Computed values

Within optPBE-vdW, MgCd2SeTe2 in C2 is found to have a m_e* of 0.06 mₑ.
Within optB88-vdW, GaIn4As3Sb2 in R3m (remark: without LO-TO splitting) is found to have a highest optical phonon frequency at Γ of 207 cm⁻¹.